Calculated properties

WSn2S2Se4 (P3m1) by rVV10 (remark: without LO-TO splitting) => top zone-centre optical mode 313 cm-1